Cs4 Pt1 Sn4 [No. 86]
functional: r²SCAN+rVV10
E_form: -0.42 eV/atom